| crystal | system | functional | remark | result |
|---|---|---|---|---|
| N-for-O substitution in amorphous Ga-Zn oxide with 5 Ga to every 1 Zn | - | HSE06 | a learned potential made the glass; not checked against measurements, and a related check on crystals missed | standard deviation of the (+1/-1) charge transition level over sites 0.28 eV; standard deviation σ of the site-resolved (+1/-1) charge-state transition levels referenced to the valence-band maximum 0.29 eV |
| amorphous In-Ga-Zn oxide (In:Ga:Zn = 2:1:3) | O atom (bonded to 4 Zn; 2.98 Å from the defect) at an O vacancy holding one H (charge +1; as H on metal; the missing O was bonded to 1 Ga and 3 Zn; nearest metals Zn at 1.8 Å, Zn at 2.0 Å, Zn at 2.3 Å, Ga at 2.9 Å and Zn at 3.4 Å) | r2SCAN | such values missed their lab check; a learned potential made the glass | ¹⁷O quadrupolar coupling constant C_Q 3.45 MHz; ηQ 0.41 |